crystal  symmetry  method  E_f [eV per atom]
CuGe2As3  Cc, No. 9  PET-MAD-S 1.6 (machine-learned potential)  -0.05